MACE-MPA-0 (machine-learned potential) gives the (010) surface of thenardite (Na2SO4) (4.9 Å thick layer) a surface energy of 0.3 J/m2.
DFT-PBEsol gives Ge2STe(010) in Cm (6.0 Å thick layer) a surface energy of 0.4 J/m2.
DFT (LDA) predicts that beta-Si3N4(0001) (7.3 Å thick layer) (remark: doubtful: it includes the strain energy of another functional's geometry) has a surface energy of 3.1 J/m2. In experiments on Si3N4 (phase not stated), the mean surface energy is 1.8 J/m² (clean powder surface).
DFT (LDA) predicts that GaIn2P2As(11-20) in P3m1 (8.2 Å thick layer) (remark: doubtful: it includes the strain energy of another functional's geometry) has a surface energy of 0.7 J/m2.
PET-OMAD-S (machine-learned potential) gives the (001) surface of PtSn4 in Ccce (12.8 Å film) a surface energy of 0.8 J/m2.
DFT-PBE predicts that the (10-10) surface of ZrTaB2 in R-3m (5.8 Å film) has a surface energy of 2.7 J/m2.
DFT-PBEsol predicts that the (100) surface of calcium manganese cobalt phosphide (CaMnCoP2) in I-4m2 (3.8 Å thick layer) (remark: doubtful) has a surface energy of 2.0 J/m2.
DFT (LDA) gives LiNaSb2Se4(010) in Cm (14.3 Å thick layer) (remark: doubtful: it includes the strain energy of another functional's geometry) a surface energy of 0.3 J/m2.